At the DD-r2SCAN level, a Co-for-B substitution in cubic BN (net spin 1 μB at charge +1 and 2 μB at charge 0) (remark: from an extrapolated curve; such barriers missed their lab check, and real ones can be far lower) shows a classical hole capture barrier at charge 0 from the configuration coordinate diagram of 0.38 eV.

According to HISS, a N-for-O substitution complexed with a Mg-for-Zn substitution in monoclinic InGaZnO$_{4}$ in P2/m (with its cations ordered, on the O site with 2 Ga + 2 Zn neighbours at a mean 2.03 Å, net spin 1 μB at charge +2 and 0 μB at charge +1, in a metastable form at charge +2) (remark: one charge is never the lowest (negative U); the pair isn't bound at some charges; from an extrapolated curve; such barriers missed their lab check, and real ones can be far lower) has a classical hole capture barrier at charge +1 from the configuration coordinate diagram of 0.00 eV.

According to r2SCAN, a N interstitial complexed with a Ti-for-Hf substitution in m-HfO$_{2}$ (net spin 0 μB at charge +3 and 1 μB at charge +2, in a metastable form at charge +3) (remark: from an extrapolated curve; such barriers missed their lab check, and real ones can be far lower) has a classical e⁻ capture barrier (CCD curve crossing, q$_{initial}$ = +3) of 1.79 eV.

According to DD-r2SCAN, a Cd-for-Zr substitution in monoclinic ZrO$_{2}$ in P2$_{1}$/c (net spin 2 μB at charge +2 and 1 μB at charge +1) (remark: the same atoms are lower as another defect; the host also self-traps holes; from an extrapolated curve; such barriers missed their lab check, and real ones can be far lower) has a classical hole capture barrier at charge +1 from the configuration coordinate diagram of 0.03 eV and a nonradiative hole capture barrier in the Marcus approximation, charge state +1 before capture of 0.04 eV.

At the HSE06 level, Hf on Si's site next to Mg on Si's site in beta-Si3N4 in P63/m (net spin 0 μB at charge 0 and 1 μB at charge -1) (remark: one vibration describes it poorly; such barriers missed their lab check, and real ones can be far lower) shows a classical hole capture barrier at charge -1 from the configuration coordinate diagram of 0.34 eV.

At the HSE06 level, an O vacancy defect complexed with a F-for-O substitution in α-Al$_{2}$O$_{3}$ in R$\bar{3}$c (net spin 1 μB at charge 0 and 0 μB at charge -1) (remark: such barriers missed their lab check, and real ones can be far lower) shows a classical e⁻ capture barrier (CCD curve crossing, q$_{initial}$ = 0) of 0.01 eV and a Marcus activation energy for electron capture by the defect in charge state 0 of 0.01 eV.

According to HISS, a Ti-for-Hf substitution in ordered Hf$_{0.5}$Zr$_{0.5}$O$_{2}$ in Pc (net spin 0 μB at charge 0 and 1 μB at charge -1) (remark: the host also self-traps holes; such barriers missed their lab check, and real ones can be far lower) has a classical hole capture barrier at charge -1 from the configuration coordinate diagram of 2.14 eV and a nonradiative hole capture barrier in the Marcus approximation, charge state -1 before capture of 1.44 eV.

According to r2SCAN, a N-for-O substitution in c-In$_{2}$O$_{3}$ (net spin 2 μB at charge +3 and 1 μB at charge +2) (remark: from an extrapolated curve; such barriers missed their lab check, and real ones can be far lower) has a classical e⁻ capture barrier (CCD curve crossing, q$_{initial}$ = +3) of 0.00 eV and a Marcus activation energy for electron capture by the defect in charge state +3 of 0.00 eV.

At the DD-r2SCAN level, an Ag-for-Zn substitution in zinc-blende ZnSe in F$\bar{4}$3m (net spin 1 μB at charge 0 and 0 μB at charge -1) (remark: from an extrapolated curve; such barriers missed their lab check, and real ones can be far lower) shows a classical hole capture barrier at charge -1 from the configuration coordinate diagram of 0.30 eV.

According to r2SCAN, a Ti vacancy defect in anatase (TiO$_{2}$) (net spin 1 μB at charge -3 and 0 μB at charge -4) (remark: one charge is never the lowest (negative U); the host also self-traps holes; from an extrapolated curve; such barriers missed their lab check, and real ones can be far lower) has a classical hole capture barrier at charge -4 from the configuration coordinate diagram of 0.07 eV and a nonradiative hole capture barrier in the Marcus approximation, charge state -4 before capture of 0.10 eV.

At the DD-r2SCAN level, a Ni-for-Y substitution in cubic Y$_{2}$O$_{3}$ in Ia$\bar{3}$ (on the Y site with 6 O neighbours at a mean 2.28 Å, net spin 1 μB at charge +2 and 0 μB at charge +1, in a metastable form at charge +2) (remark: the same atoms are lower as another defect; the carrier moves to other atoms on the way, and a lower barrier may exist; the host also self-traps holes; such barriers missed their lab check, and real ones can be far lower) shows a classical hole capture barrier at charge +1 from the configuration coordinate diagram of 0.03 eV and a nonradiative hole capture barrier in the Marcus approximation, charge state +1 before capture of 0.00 eV.

At the DD-r2SCAN level, Pt on Ti's site in tetragonal SrTiO3 in I4/mcm (net spin 0 μB at charge 0 and 1 μB at charge -1) (remark: depends on the cell's size; may include a distortion of the host itself; such barriers missed their lab check, and real ones can be far lower) shows a classical hole capture barrier at charge -1 from the configuration coordinate diagram of 0.80 eV.

At the DD-r2SCAN level, Ag on a lattice site in cubic diamond (C) (net spin 2 μB at charge -1 and 1 μB at charge -2) (remark: the spin is unsure; from an extrapolated curve; such barriers missed their lab check, and real ones can be far lower) shows a classical e⁻ capture barrier (CCD curve crossing, q$_{initial}$ = -1) of 1.72 eV.

At the HISS level, a Ni-for-Hf substitution in zircon-type HfSiO$_{4}$ (net spin 3 μB at charge -1 and 2 μB at charge -2) (remark: a real capture probably passes through an excited state; such barriers missed their lab check, and real ones can be far lower) shows a classical hole capture barrier at charge -2 from the configuration coordinate diagram of 0.25 eV and a nonradiative hole capture barrier in the Marcus approximation, charge state -2 before capture of 0.22 eV.

According to DD-r2SCAN, As on O's site in wurtzite ZnO in P63mc (net spin 1 μB at charge 0 and 0 μB at charge -1) (remark: from an extrapolated curve; such barriers missed their lab check, and real ones can be far lower) has a classical hole capture barrier at charge -1 from the configuration coordinate diagram of 1.28 eV.

According to r2SCAN, a F interstitial complexed with Pt on a lattice site in Si-I (net spin 1 μB at charge 0 and 0 μB at charge -1, in a metastable form at charge -1) (remark: one charge would lose its carrier to a band; such barriers missed their lab check, and real ones can be far lower) has a classical e⁻ capture barrier (CCD curve crossing, q$_{initial}$ = 0) of 0.03 eV, a Marcus activation energy for electron capture by the defect in charge state 0 of 0.03 eV and a nonradiative hole capture barrier in the Marcus approximation, charge state -1 before capture of 0.98 eV.